Simulation summary

TiSi2O6 (space group C222), P2 order with 67% unlike pairs by rigid-ion Morse (force field) -> E − E(C222 order, 67% unlike pairs) 5.234 meV per atom